First-principles data

Q: What does PET-OMat-S (machine-learned potential) give for tetragonal HfFeCoSi (space group P4_222, tetragonal)?
A: The compression modulus is 176 GPa.

Q: What does PBEsol+SOC give for FeCl2F6 (space group R-3) (at 6 GPa)?
A: The net magnetization is 0.22 μB per atom.

Q: What does r2SCAN meta-GGA give for monoclinic InGaAl4Sb2As4 (space group C2/m, monoclinic)?
A: The average nearest-neighbor distance at the 6-coordinate Sb site is 2.898 Å.

Q: What does optB88-vdW give for trigonal HgInTeI (space group P3m1, trigonal) ((0001) biaxial strain, ε = +1.6%)?
A: The V/N is 37.9 Å³/atom.

Task: estimate the v2-sregTM result for ScPd6Sb (space group P4/mmm) (+2.4% biaxial strain in the (100) plane).
Answer: near-Fermi-level density of states (DOS, window half-width ≈ 0.2 eV) 0.370 states/eV per atom

Q: What does DFT (PBEsol) give for orthorhombic CoCu3 (space group Cmcm, orthorhombic) (90° spin-spiral state)?
A: The net magnetization is 0.00 μB per atom.

Q: What does optB86b-vdW give for Zr3Ga3Al2 (space group Pmmm) (+0.75% biaxial strain in the (100) plane)?
A: The near-Fermi-level density of states (DOS, window half-width ≈ 0.2 eV) is 0.506 states/eV per atom.

Task: estimate the r2SCAN meta-GGA result for Ca2PtAu (space group Amm2).
Answer: calculated energy band gap 0.00 eV